Calculated properties

1. α-cristobalite SiO2(101) surface with 4.9 single silanol groups per nm², C atom (in a molecule with no bond to the surface; bonded to 3 C and Ru; one of 3 alike) of intact adsorbed (2,4-dimethylpentadienyl)(ethylcyclopentadienyl)ruthenium, coverage 0.61 per nm²: r²SCAN ΔSCF on r²SCAN+rVV10 geometries (remark: not checked against measurements) core-level C 1s binding-energy shift (relative to C bonded to 3 C and Ru in gaseous Ru(EtCp)(dmpd), 1.43, 1.43, 1.50 and 2.15 Å from its heavy neighbours) 0.22 eV, initial-state part of the C 1s shift (relative to C bonded to 3 C and Ru in gaseous Ru(EtCp)(dmpd), 1.43, 1.43, 1.50 and 2.15 Å from its heavy neighbours) 0.80 eV, final-state (screening) part of the C 1s shift (relative to C bonded to 3 C and Ru in gaseous Ru(EtCp)(dmpd), 1.43, 1.43, 1.50 and 2.15 Å from its heavy neighbours) -0.58 eV